Simulation summary

tetragonal TiTaRuCu (space group P4mm) by GGA-PBE → enthalpy of formation -0.25 eV atom⁻¹
BeSO4 (space group F-43m) by GGA-PBE → enthalpy of formation -1.79 eV atom⁻¹; vs measured: BeSO4 (α, I-4): formation enthalpy -288.05 kcal/mol (298 K)
AgF2 (space group P21/c) by PET-MAD-S 1.6 (machine-learned potential) (remark: doubtful: it includes the strain energy of another functional's geometry) → enthalpy of formation -1.30 eV atom⁻¹; vs measured: AgF2 (Pbca): formation enthalpy -1.28 eV/atom (298 K)
hexagonal MoPt9 (space group P-6m2) by rev-vdW-DF2 (remark: doubtful: it includes the strain energy of another functional's geometry) → enthalpy of formation -0.03 eV atom⁻¹
trigonal YAl2Si2 (space group P-3m1) by GGA-PBE → enthalpy of formation -0.39 eV atom⁻¹
AlNbC2 (space group P3m1) by GGA-PBE (remark: doubtful: it includes the strain energy of another functional's geometry) → enthalpy of formation 0.08 eV atom⁻¹
orthorhombic Ru2AsSe (space group Pmm2) by LDA → enthalpy of formation 0.08 eV atom⁻¹
rhombohedral PbZn4Se5 (space group R3m) by PET-OMat-S (machine-learned potential) → enthalpy of formation -0.61 eV atom⁻¹
hexagonal Hf5CuSn3 (space group P6_3/mcm) by GGA-PBEsol → enthalpy of formation -0.46 eV atom⁻¹
orthorhombic ordered Zr0.5Ti0.5Si (space group Pmn2_1) by r²SCAN → enthalpy of formation -0.87 eV atom⁻¹
ScY2AlO6 (space group Cm) by GGA-PBEsol (remark: doubtful: it includes the strain energy of another functional's geometry) → enthalpy of formation -3.33 eV atom⁻¹
monoclinic TiSnSe4 (space group P2/m) by r²SCAN+rVV10 (remark: doubtful: it includes the strain energy of another functional's geometry) → enthalpy of formation -0.80 eV atom⁻¹